First-principles data

- rhombohedral ordered Cd0.25Zn0.75Te (R3m), +1.5% uniaxial strain along [11-20]: PBEsol ΔE vs. the undeformed cell 1.130 meV atom⁻¹, σ (uniaxial, tension positive) 0.816 GPa